With r2SCAN, we obtain for an O atom (bonded to 2 In and 2 Zn; 3.83 Å from the defect) at interstitial H (charge +1; as a hydroxyl; nearest metals Ga at 2.4 Å, In at 2.6 Å, Zn at 2.9 Å, In at 3.1 Å and In at 3.2 Å) in amorphous In-Ga-Zn-O (In:Ga:Zn = 5:1:6) (remark: not checked against measurements; a learned potential made the glass; without the cell's charged background, about 0.2 eV higher per unit of positive charge; with the core hole its sign may differ) an initial-state O 1s binding-energy shift (relative to its element's mean in the defect-free film) of 0.05 eV and an initial-state O 1s binding-energy shift (relative to the same atom without the defect) of 0.17 eV.
With r2SCAN, we obtain for an O atom (bonded to 3 Ga; 2.77 Å from the defect) at an O vacancy holding two H (charge 0; as two H on metals; the missing O was bonded to 3 Ga; nearest metals Ga at 1.9 Å, Ga at 2.0 Å, Ga at 2.1 Å, Ga at 3.7 Å and Ga at 3.9 Å) in amorphous In-Ga oxide (In:Ga = 1:5) (remark: not checked against measurements; a learned potential made the glass; with the core hole its sign may differ) an initial-state O 1s binding-energy shift (relative to its element's mean in the defect-free film) of 0.09 eV and an initial-state O 1s binding-energy shift (relative to the same atom without the defect) of 0.08 eV.
Calculations on an O atom (bonded to 2 Ga and 1 Zn; 2.80 Å from the defect) at an O vacancy (charge +2; the missing O was bonded to 2 Ga and 1 Zn; nearest metals Ga at 1.8 Å, Zn at 2.3 Å, Ga at 2.4 Å, Ga at 3.1 Å and Ga at 3.1 Å) in amorphous oxide of Ga and Zn in the atomic ratio 2:1 with r2SCAN (remark: not checked against measurements; a learned potential made the glass; without the cell's charged background, about 0.2 eV higher per unit of positive charge; with the core hole its sign may differ) yield an initial-state O 1s binding-energy shift (relative to its element's mean in the defect-free film) of 0.44 eV and an initial-state O 1s binding-energy shift (relative to the same atom without the defect) of 0.09 eV.
With r2SCAN, we obtain for an O atom (bonded to 2 In and 1 Ga; 2.86 Å from the defect) at an O vacancy (charge +2; the missing O was bonded to 3 In and 1 Zn; nearest metals Zn at 2.1 Å, In at 2.3 Å, In at 2.4 Å, In at 2.6 Å and Ga at 3.8 Å) in amorphous In-Ga-Zn-O (In:Ga:Zn = 3:1:1) (remark: not checked against measurements; a learned potential made the glass; without the cell's charged background, about 0.2 eV higher per unit of positive charge; with the core hole its sign may differ) an initial-state O 1s binding-energy shift (relative to its element's mean in the defect-free film) of 0.02 eV and an initial-state O 1s binding-energy shift (relative to the same atom without the defect) of 0.21 eV.
Calculations on an O atom (neighbours Ga at 1.79 Å (which has 4 O), Ga at 1.87 Å (5 O), Ga at 1.99 Å (6 O)) in amorphous form of Ga₂O₃ (pristine structure from quench run 6) with r2SCAN (remark: not checked against measurements; a learned potential made the glass) yield an initial-state O 1s binding-energy shift (relative to its element's mean in the defect-free film) of -0.14 eV.
With r2SCAN, we obtain for an O atom (bonded to 2 In and 3 Zn; 3.36 Å from the defect) at interstitial H (charge -1; as a hydroxyl; nearest metals Zn at 2.5 Å, Zn at 2.5 Å, Zn at 2.6 Å, Zn at 2.7 Å and In at 2.9 Å) in amorphous oxide of In and Zn in the atomic ratio 1:5 (remark: not checked against measurements; a learned potential made the glass; it may ionize in a larger cell; metals trap two of the electrons, and in HSE06 such forms are almost never as stable as charge +1; includes a lasting rearrangement of the glass; without the cell's charged background, about 0.2 eV higher per unit of positive charge; with the core hole its sign may differ) an initial-state O 1s binding-energy shift (relative to its element's mean in the defect-free film) of 0.14 eV and an initial-state O 1s binding-energy shift (relative to the same atom without the defect) of -0.17 eV.
With r2SCAN, we obtain for an O atom (bonded to 2 In and 1 Ga; to 1 In, 1 Ga and 2 Zn without the defect; 2.87 Å from the defect) at an O vacancy (charge +2; the missing O was bonded to 2 In, 1 Ga and 1 Zn; nearest metals Ga at 1.6 Å, Zn at 2.1 Å, In at 2.6 Å, In at 2.8 Å and Zn at 3.4 Å) in amorphous In-Ga-Zn-O (In:Ga:Zn = 2:1:2) (remark: not checked against measurements; a learned potential made the glass; without the cell's charged background, about 0.2 eV higher per unit of positive charge; with the core hole its sign may differ) an initial-state O 1s binding-energy shift (relative to its element's mean in the defect-free film) of -0.06 eV and an initial-state O 1s binding-energy shift (relative to the same atom without the defect) of -0.12 eV.
Calculations on an O atom (bonded to 3 Ga; 3.21 Å from the defect) at interstitial H (charge -1; as a hydroxyl; nearest metals Ga at 2.4 Å, Ga at 2.5 Å, Zn at 2.8 Å, Ga at 2.9 Å and Ga at 3.0 Å) in amorphous oxide of Ga and Zn in the atomic ratio 5:1 with r2SCAN (remark: not checked against measurements; a learned potential made the glass; metals trap two of the electrons; includes a lasting rearrangement of the glass; without the cell's charged background, about 0.2 eV higher per unit of positive charge; with the core hole its sign may differ) yield an initial-state O 1s binding-energy shift (relative to its element's mean in the defect-free film) of 0.60 eV and an initial-state O 1s binding-energy shift (relative to the same atom without the defect) of -0.17 eV.
Calculations on an O atom (bonded to 2 In and 1 Ga; 3.58 Å from the defect) at interstitial H (charge -1; as H on metal; nearest metals In at 1.8 Å, In at 2.0 Å, Ga at 2.9 Å, In at 3.1 Å and In at 3.3 Å) in amorphous In-Ga oxide (In:Ga = 3:1) with r2SCAN (remark: not checked against measurements; a learned potential made the glass; usually not the lowest form at this charge; without the cell's charged background, about 0.2 eV higher per unit of positive charge; with the core hole its sign may differ) yield an initial-state O 1s binding-energy shift (relative to its element's mean in the defect-free film) of -0.34 eV and an initial-state O 1s binding-energy shift (relative to the same atom without the defect) of -0.01 eV.
With r2SCAN, we obtain for an O atom (bonded to 2 In and 1 Ga; 3.12 Å from the defect) at an O vacancy (charge +2; the missing O was bonded to 2 Ga and 2 Zn; nearest metals Ga at 2.0 Å, Zn at 2.4 Å, Ga at 2.8 Å, Zn at 2.9 Å and Zn at 3.3 Å) in amorphous In-Ga-Zn-O (In:Ga:Zn = 1:4:1) (remark: not checked against measurements; a learned potential made the glass; without the cell's charged background, about 0.2 eV higher per unit of positive charge; with the core hole its sign may differ) an initial-state O 1s binding-energy shift (relative to its element's mean in the defect-free film) of 0.17 eV and an initial-state O 1s binding-energy shift (relative to the same atom without the defect) of -0.06 eV.
Calculations on an O atom (bonded to 1 In, 1 Ga and 1 Zn; 3.59 Å from the defect) at an O vacancy (charge +2; the missing O was bonded to 2 In, 1 Ga and 1 Zn; nearest metals Ga at 2.1 Å, In at 2.3 Å, Zn at 2.6 Å, In at 3.1 Å and Zn at 3.3 Å) in amorphous In-Ga-Zn oxide (In:Ga:Zn = 1:2:1) with r2SCAN (remark: not checked against measurements; a learned potential made the glass; without the cell's charged background, about 0.2 eV higher per unit of positive charge; with the core hole its sign may differ) yield an initial-state O 1s binding-energy shift (relative to its element's mean in the defect-free film) of 0.20 eV and an initial-state O 1s binding-energy shift (relative to the same atom without the defect) of 0.18 eV.
Calculations on an O atom (bonded to 3 In and 1 Zn; 3.71 Å from the defect) at an O vacancy (charge 0; the missing O was bonded to 2 In and 1 Ga; nearest metals Ga at 1.5 Å, In at 1.6 Å, In at 2.3 Å, In at 3.2 Å and In at 3.5 Å) in amorphous In-Ga-Zn-O (In:Ga:Zn = 10:1:1) with r2SCAN (remark: not checked against measurements; a learned potential made the glass; with the core hole its sign may differ) yield an initial-state O 1s binding-energy shift (relative to its element's mean in the defect-free film) of -0.18 eV and an initial-state O 1s binding-energy shift (relative to the same atom without the defect) of 0.07 eV.
With r2SCAN, we obtain for an O atom (bonded to 3 Ga; 1.90 Å from the defect) at an O vacancy holding one H (charge -1; as H on metal; the missing O was bonded to 1 In and 3 Ga; nearest metals Ga at 1.7 Å, Ga at 1.9 Å, Ga at 2.2 Å, In at 2.5 Å and Ga at 3.4 Å) in amorphous In-Ga oxide (In:Ga = 1:2) (remark: not checked against measurements; a learned potential made the glass; it may ionize in a larger cell; metals trap two of the electrons, and in HSE06 such forms are almost never as stable as charge +1; without the cell's charged background, about 0.2 eV higher per unit of positive charge; with the core hole its sign may differ) an initial-state O 1s binding-energy shift (relative to its element's mean in the defect-free film) of 0.34 eV and an initial-state O 1s binding-energy shift (relative to the same atom without the defect) of 0.45 eV.
Calculations on an O atom (of a hydroxyl; neighbours Ga at 1.91 Å (which has 5 O), Zn at 2.07 Å (5 O); H at 0.971 Å; 0.97 Å from the defect) at interstitial H (charge +1; as a hydroxyl; nearest metals Ga at 2.3 Å, Ga at 2.4 Å, Zn at 2.5 Å, Zn at 2.9 Å and Ga at 3.1 Å) in amorphous In-Ga-Zn-O (In:Ga:Zn = 1:3:2) with r2SCAN (remark: not checked against measurements; a learned potential made the glass; includes a lasting rearrangement of the glass; without the cell's charged background, about 0.2 eV higher per unit of positive charge; with the core hole its sign may differ) yield an initial-state O 1s binding-energy shift (relative to its element's mean in the defect-free film) of -0.01 eV and an initial-state O 1s binding-energy shift (relative to the same atom without the defect) of 0.59 eV.
Calculations on an O atom (bonded to 2 Ga and 1 Zn; 3.35 Å from the defect) at an O vacancy (charge 0; the missing O was bonded to 1 Ga and 3 Zn; nearest metals Zn at 1.5 Å, Zn at 1.6 Å, Zn at 1.9 Å, Ga at 1.9 Å and Zn at 3.7 Å) in amorphous Ga-Zn oxide (Ga:Zn = 1:1) with r2SCAN (remark: not checked against measurements; a learned potential made the glass; with the core hole its sign may differ) yield an initial-state O 1s binding-energy shift (relative to its element's mean in the defect-free film) of 0.46 eV and an initial-state O 1s binding-energy shift (relative to the same atom without the defect) of 0.12 eV.
With r2SCAN, we obtain for an O atom (bonded to 1 In and 3 Zn; 2.96 Å from the defect) at interstitial H (charge -1; as H on metal; nearest metals Zn at 1.6 Å, Zn at 1.9 Å, In at 2.2 Å, Zn at 3.0 Å and Zn at 3.1 Å) in amorphous oxide of In and Zn in the atomic ratio 1:3 (remark: not checked against measurements; a learned potential made the glass; usually not the lowest form at this charge; without the cell's charged background, about 0.2 eV higher per unit of positive charge; with the core hole its sign may differ) an initial-state O 1s binding-energy shift (relative to its element's mean in the defect-free film) of -0.60 eV and an initial-state O 1s binding-energy shift (relative to the same atom without the defect) of -0.01 eV.
Calculations on an O atom (bonded to 3 In and 1 Zn; 3.11 Å from the defect) at an O vacancy with one H 2.8 Å away (charge -1; as H on metal; the missing O was bonded to 3 In; the metals nearest to the vacant site are In at 1.5 Å, In at 1.9 Å, In at 2.3 Å, In at 2.8 Å and In at 3.4 Å) in amorphous oxide of In and Zn in the atomic ratio 5:1 with r2SCAN (remark: not checked against measurements; a learned potential made the glass; metals trap two of the electrons, and in HSE06 such forms are almost never as stable as charge +1; without the cell's charged background, about 0.2 eV higher per unit of positive charge; with the core hole its sign may differ) yield an initial-state O 1s binding-energy shift (relative to its element's mean in the defect-free film) of -0.01 eV and an initial-state O 1s binding-energy shift (relative to the same atom without the defect) of 0.01 eV.
With r2SCAN, we obtain for an O atom (bonded to 4 In; 3.66 Å from the defect) at an O vacancy holding two H (charge +2; as one H on metal and a hydroxyl; the missing O was bonded to 1 In and 2 Zn; nearest metals Zn at 1.7 Å, In at 2.1 Å, Zn at 2.5 Å, In at 3.4 Å and In at 3.5 Å) in amorphous oxide of In and Zn in the atomic ratio 2:1 (remark: not checked against measurements; a learned potential made the glass; without the cell's charged background, about 0.2 eV higher per unit of positive charge; with the core hole its sign may differ) an initial-state O 1s binding-energy shift (relative to its element's mean in the defect-free film) of 0.15 eV and an initial-state O 1s binding-energy shift (relative to the same atom without the defect) of 0.00 eV.
Calculations on an O atom (bonded to 2 In and 2 Zn; 3.16 Å from the defect) at an O vacancy (charge +2; the missing O was bonded to 2 In and 2 Zn; nearest metals In at 2.2 Å, Zn at 2.3 Å, Zn at 2.5 Å, In at 2.7 Å and Zn at 2.9 Å) in amorphous oxide of In and Zn in the atomic ratio 1:1 with r2SCAN (remark: not checked against measurements; a learned potential made the glass; includes a lasting rearrangement of the glass; without the cell's charged background, about 0.2 eV higher per unit of positive charge; with the core hole its sign may differ) yield an initial-state O 1s binding-energy shift (relative to its element's mean in the defect-free film) of 0.13 eV and an initial-state O 1s binding-energy shift (relative to the same atom without the defect) of 0.21 eV.
With r2SCAN, we obtain for an O atom (of a hydroxyl; neighbours Zn at 2.00 Å (which has 5 O), In at 2.15 Å (5 O); H at 0.987 Å; 0.99 Å from the defect) at an O vacancy holding two H (charge +2; as one H on metal and a hydroxyl; the missing O was bonded to 2 In and 1 Zn; nearest metals Zn at 1.9 Å, In at 2.0 Å, In at 2.0 Å, In at 3.2 Å and Zn at 3.9 Å) in amorphous oxide of In and Zn in the atomic ratio 1:2 (remark: not checked against measurements; a learned potential made the glass; without the cell's charged background, about 0.2 eV higher per unit of positive charge; with the core hole its sign may differ) an initial-state O 1s binding-energy shift (relative to its element's mean in the defect-free film) of 0.16 eV and an initial-state O 1s binding-energy shift (relative to the same atom without the defect) of 0.29 eV.
Calculations on an O atom (bonded to 3 In; to 3 In and 1 Zn without the defect; 2.70 Å from the defect) at interstitial H (charge -1; as H on metal; nearest metals Zn at 1.6 Å, In at 2.4 Å, Ga at 2.9 Å, In at 3.0 Å and In at 3.0 Å) in amorphous In-Ga-Zn-O (In:Ga:Zn = 4:1:1) with r2SCAN (remark: not checked against measurements; a learned potential made the glass; usually not the lowest form at this charge; without the cell's charged background, about 0.2 eV higher per unit of positive charge; with the core hole its sign may differ) yield an initial-state O 1s binding-energy shift (relative to its element's mean in the defect-free film) of -0.53 eV and an initial-state O 1s binding-energy shift (relative to the same atom without the defect) of -0.36 eV.
Calculations on an O atom (bonded to 4 Zn; 3.17 Å from the defect) at an O vacancy holding two H (charge 0; as two H on metals; the missing O was bonded to 1 Ga and 3 Zn; nearest metals Ga at 1.7 Å, Zn at 2.2 Å, Zn at 2.4 Å, Zn at 2.5 Å and Zn at 3.3 Å) in amorphous oxide of Ga and Zn in the atomic ratio 1:2 with r2SCAN (remark: not checked against measurements; a learned potential made the glass; includes a lasting rearrangement of the glass; with the core hole its sign may differ) yield an initial-state O 1s binding-energy shift (relative to its element's mean in the defect-free film) of 0.00 eV and an initial-state O 1s binding-energy shift (relative to the same atom without the defect) of 0.30 eV.
Calculations on an O atom (bonded to 2 In and 1 Ga; 3.09 Å from the defect) at an O vacancy holding one H (charge -1; as H on metal; the missing O was bonded to 1 In, 1 Ga and 1 Zn; nearest metals Ga at 1.8 Å, Zn at 2.5 Å, In at 2.6 Å, Zn at 3.0 Å and In at 3.5 Å) in amorphous In-Ga-Zn-O (In:Ga:Zn = 4:2:3) with r2SCAN (remark: not checked against measurements; a learned potential made the glass; it may ionize in a larger cell; metals trap two of the electrons, and in HSE06 such forms are almost never as stable as charge +1; without the cell's charged background, about 0.2 eV higher per unit of positive charge; with the core hole its sign may differ) yield an initial-state O 1s binding-energy shift (relative to its element's mean in the defect-free film) of 0.10 eV and an initial-state O 1s binding-energy shift (relative to the same atom without the defect) of -0.08 eV.
With r2SCAN, we obtain for an O atom (bonded to 1 In and 3 Zn; to 1 In and 4 Zn without the defect; 2.74 Å from the defect) at an O vacancy with one H 2.8 Å away (charge -1; as H on metal; the missing O was bonded to 2 In, 1 Ga and 1 Zn; the metals nearest to the vacant site are In at 1.5 Å, In at 2.1 Å, Zn at 2.2 Å, Ga at 2.2 Å and Ga at 3.4 Å) in amorphous In-Ga-Zn-O (In:Ga:Zn = 3:1:2) (remark: not checked against measurements; a learned potential made the glass; metals trap two of the electrons, and in HSE06 such forms are almost never as stable as charge +1; without the cell's charged background, about 0.2 eV higher per unit of positive charge; with the core hole its sign may differ) an initial-state O 1s binding-energy shift (relative to its element's mean in the defect-free film) of -0.30 eV and an initial-state O 1s binding-energy shift (relative to the same atom without the defect) of -0.16 eV.
With r2SCAN, we obtain for an O atom (neighbours Ga at 1.81 Å (which has 4 O), Ga at 1.85 Å (4 O), In at 2.52 Å (6 O); 2.66 Å from the defect) at interstitial H (charge -1; as H on metal; nearest metals Zn at 1.6 Å, Ga at 2.2 Å, Ga at 2.6 Å, Ga at 3.0 Å and Zn at 3.1 Å) in amorphous In-Ga-Zn-O (In:Ga:Zn = 1:1:4) (remark: not checked against measurements; a learned potential made the glass; usually not the lowest form at this charge; includes a lasting rearrangement of the glass; without the cell's charged background, about 0.2 eV higher per unit of positive charge; with the core hole its sign may differ) an initial-state O 1s binding-energy shift (relative to its element's mean in the defect-free film) of -0.39 eV and an initial-state O 1s binding-energy shift (relative to the same atom without the defect) of -0.80 eV.
Calculations on an O atom (bonded to 3 In and 1 Zn; 2.86 Å from the defect) at an O vacancy holding two H (charge 0; as two H on metals; the missing O was bonded to 2 In and 2 Zn; nearest metals In at 2.2 Å, In at 2.2 Å, Zn at 2.4 Å, Zn at 3.1 Å and Zn at 3.1 Å) in amorphous In-Ga-Zn oxide (In:Ga:Zn = 2:1:3) with r2SCAN (remark: not checked against measurements; a learned potential made the glass; with the core hole its sign may differ) yield an initial-state O 1s binding-energy shift (relative to its element's mean in the defect-free film) of -0.16 eV and an initial-state O 1s binding-energy shift (relative to the same atom without the defect) of 0.01 eV.
With r2SCAN, we obtain for an O atom (bonded to 1 In, 1 Ga and 2 Zn; 3.13 Å from the defect) at an O vacancy holding one H (charge +1; as H on metal; the missing O was bonded to 2 In and 2 Zn; nearest metals Zn at 1.7 Å, In at 2.2 Å, In at 2.5 Å, Zn at 2.7 Å and Ga at 3.2 Å) in amorphous In-Ga-Zn oxide (In:Ga:Zn = 1:1:2) (remark: not checked against measurements; a learned potential made the glass; without the cell's charged background, about 0.2 eV higher per unit of positive charge; with the core hole its sign may differ) an initial-state O 1s binding-energy shift (relative to its element's mean in the defect-free film) of 0.31 eV and an initial-state O 1s binding-energy shift (relative to the same atom without the defect) of 0.13 eV.
With r2SCAN, we obtain for an O atom (bonded to 1 In, 1 Ga and 2 Zn; 2.90 Å from the defect) at an O vacancy holding two H (charge 0; as two H on metals; the missing O was bonded to 1 Ga and 3 Zn; nearest metals Ga at 1.6 Å, Zn at 2.1 Å, Zn at 2.2 Å, Zn at 2.7 Å and Zn at 3.4 Å) in amorphous In-Ga-Zn-O (In:Ga:Zn = 1:3:6) (remark: not checked against measurements; a learned potential made the glass; with the core hole its sign may differ) an initial-state O 1s binding-energy shift (relative to its element's mean in the defect-free film) of 0.10 eV and an initial-state O 1s binding-energy shift (relative to the same atom without the defect) of 0.01 eV.
With r2SCAN, we obtain for an O atom (bonded to 2 In and 1 Ga; 3.51 Å from the defect) at an O vacancy (charge +2; the missing O was bonded to 2 In, 1 Ga and 1 Zn; nearest metals In at 2.3 Å, In at 2.3 Å, Ga at 2.3 Å, Zn at 2.4 Å and Ga at 3.6 Å) in amorphous In-Ga-Zn-O (In:Ga:Zn = 3:2:1) (remark: not checked against measurements; a learned potential made the glass; includes a lasting rearrangement of the glass; without the cell's charged background, about 0.2 eV higher per unit of positive charge; with the core hole its sign may differ) an initial-state O 1s binding-energy shift (relative to its element's mean in the defect-free film) of 0.26 eV and an initial-state O 1s binding-energy shift (relative to the same atom without the defect) of 0.12 eV.
With r2SCAN, we obtain for an O atom (bonded to 1 In and 3 Zn; 2.90 Å from the defect) at an O vacancy with one H 2.7 Å away (charge -1; as H on metal; the missing O was bonded to 1 In and 3 Zn; the metals nearest to the vacant site are In at 1.4 Å, Zn at 2.2 Å, Zn at 2.4 Å, Zn at 3.0 Å and In at 3.2 Å) in amorphous form of InGaZnO₄ (remark: not checked against measurements; a learned potential made the glass; metals trap two of the electrons, and in HSE06 such forms are almost never as stable as charge +1; includes a lasting rearrangement of the glass; without the cell's charged background, about 0.2 eV higher per unit of positive charge; with the core hole its sign may differ) an initial-state O 1s binding-energy shift (relative to its element's mean in the defect-free film) of -0.05 eV and an initial-state O 1s binding-energy shift (relative to the same atom without the defect) of -0.08 eV.
Calculations on an O atom (bonded to 3 Ga; 3.14 Å from the defect) at an O vacancy holding two H (charge 0; as two H on metals; the missing O was bonded to 2 In and 2 Ga; nearest metals Ga at 2.2 Å, Ga at 2.2 Å, In at 2.3 Å, In at 2.8 Å and In at 3.4 Å) in amorphous oxide of In and Ga in the atomic ratio 1:1 with r2SCAN (remark: not checked against measurements; a learned potential made the glass; with the core hole its sign may differ) yield an initial-state O 1s binding-energy shift (relative to its element's mean in the defect-free film) of 0.36 eV and an initial-state O 1s binding-energy shift (relative to the same atom without the defect) of 0.17 eV.
With r2SCAN, we obtain for an O atom (bonded to 1 In and 3 Zn; 2.96 Å from the defect) at an O vacancy holding two H (charge +2; as one H on metal and a hydroxyl; the missing O was bonded to 2 In, 1 Ga and 1 Zn; nearest metals In at 2.2 Å, Zn at 2.2 Å, In at 2.3 Å, Ga at 2.3 Å and In at 3.4 Å) in amorphous In-Ga-Zn-O (In:Ga:Zn = 5:1:3) (remark: not checked against measurements; a learned potential made the glass; without the cell's charged background, about 0.2 eV higher per unit of positive charge; with the core hole its sign may differ) an initial-state O 1s binding-energy shift (relative to its element's mean in the defect-free film) of 0.54 eV and an initial-state O 1s binding-energy shift (relative to the same atom without the defect) of 0.39 eV.